Simulation summary

Calculations on Pd substituting for Zr (Pd$_{Zr}$) in monoclinic ZrO$_{2}$ (P2$_{1}$/c) (charge +1, spin 1/2, about C1 symmetry, nucleus: O with 3 Zr at 2.05 to 2.21 Å, 2.76 Å from the atom with the most spin) with HSE06 (remark: a lower, rearranged state exists) yield a ¹⁷O HFC principal value A$_{ii}$ (lowest in magnitude) of -0.66 MHz, an intermediate-magnitude principal value of the ¹⁷O hyperfine tensor of -0.99 MHz, a ¹⁷O A-tensor eigenvalue of largest magnitude of -24.2 MHz and a core spin-polarisation contribution to A$_{iso}$(¹⁷O) of 6.48 MHz.

With HSE06, we obtain for La substituting for Hf complexed with Cu at an interstitial site (La$_{Hf}$–Cu$_{i}$) in baddeleyite-type HfO$_{2}$ (charge +1, spin 1/2, about C1 symmetry, nucleus: O with 1 Cu at 1.92 Å and 3 Hf at 2.13 to 2.21 Å, 1.92 Å from the atom with the most spin) a ¹⁷O HFC principal value A$_{ii}$ (lowest in magnitude) of -23.6 MHz, an intermediate-magnitude principal value of the ¹⁷O hyperfine tensor of -23.9 MHz, a ¹⁷O A-tensor eigenvalue of largest magnitude of -74.4 MHz and a core spin-polarisation contribution to A$_{iso}$(¹⁷O) of 13.4 MHz.